DFT results

## In5B2P5As2 (space group Imm2)
r2SCAN meta-GGA results
energy of formation: -0.1 eV/atom

## KSeO<sub>4</sub> (space group P-1)
MACE-MPA-0+D3(BJ) (machine-learned potential) results
lowest optical phonon at the zone centre (negative if imaginary): 51.37 cm⁻¹

## TaRu<sub>4</sub>Au (space group F-43m)
DFT (PBEsol) results
Poisson's ratio (Hill average): 0.374
longitudinal speed of sound in a polycrystal: 5.100 km/s
transverse speed of sound in a polycrystal: 2.285 km/s
elastic Debye temperature: 310.7 K

## CrGaF6 (space group R-3), on the lattice of CrAlF6
GW (G0W0@HSE06) results
computed band gap: 8.1 eV